compound; symmetry; case; functional; remark; result; observed
lanthanum tantalate; Cmc2₁; Pd_{Ta}, dopant: Pd, 12.5%; DFT (PBEsol); -; net spin moment of the cell 1 μB; -
Sc₂MoSi₂; P4/mbm; (100) facet, 10.0 Å thick film; HSE06 hybrid DFT; -; density of states within about 0.2 eV of the Fermi level 0.452 states/eV per atom; -
Ag₅Al; P3̄m1; (101̄0) facet, 10.0 Å thick film; HSE06 hybrid DFT; -; theoretical band gap 0.0 eV; -
Pb₃SnS₃Se; R3m; S_{Se}⁰, 32-atom supercell; HSE06 hybrid DFT; doubtful: the cells may differ in a second way, such as a distortion that only some of them made, so their differences needn't come from the stated change; "theoretical widest gap near the Fermi level 0.641 eV; theoretical gap between filled and empty levels 0.641 eV"; -
T′-lanthanum cuprate; I4/mmm; Si_{O} (6-fold site), 1/20 substitution; HSE06 hybrid DFT; doubtful: the cell's symmetry or starting geometry may have kept it from a lower structure; density of states within about 0.4 eV of the Fermi level 0.112 states/eV per atom; -
UNi2Sn; Fm-3m; (110) surface, 9.0 Å film; DFT-LDA; doubtful: it includes the strain energy of another functional's geometry; surface energy 1.7 J/m2; -
ordered Zr₀.₅Ti₀.₅Au₃; C2/m; -; r2SCAN meta-GGA; -; density of states within about 0.4 eV of the Fermi level 0.595 states/eV per atom; -
Cs₂TeI₄; I4/mmm; (101) facet, 12.9 Å thick film; HSE06 hybrid DFT; -; theoretical band gap 2.6 eV; -
Cr₂Pt₆B; Fm3̄m; (111) facet, 4.6 Å thick film; PBEsol+DMFT; -; "largest lasting moment of a d shell in the paramagnet 4.014 μB; largest instantaneous moment of a d shell 4.159 μB"; -
La₂CoPtGe₄; Amm2; (110) facet, 6.1 Å thick film; HSE06 hybrid DFT; -; density of states within about 0.2 eV of the Fermi level 0.300 states/eV per atom; -
barium manganese fluoride; Cmc2₁; (010) facet, 22.6 Å thick film; PBEsol+DMFT; not the ground state; "largest lasting moment of a d shell in the paramagnet 4.917 μB; largest instantaneous moment of a d shell 4.925 μB"; -
LaSb; P4/mmm; (110) surface, 11.7 Å film; HSE06 hybrid DFT; -; theoretical band gap 0.0 eV; bulk LaSb (NaCl type, Fm-3m): band gap 0 eV (a metal, no gap)